Computed values

At the HSE06 level, Ge substituting for Sb in HgSbP [P3m1] (1 in 9) (remark: doubtful: it includes the strain energy of another functional's geometry) shows a substitution energy of -0.11 eV.
At the r²SCAN level, Bi substituting for Sb in NiSnSb [R-3m] (1 in 8) shows a substitution energy of 0.19 eV.